DFT results

Formula & Symmetry & Case & Functional & EA [eV] \\
\hline
InBPAs(11-20) surface & #156 & 3.7 Å thin film & r2SCAN & 4.3 \\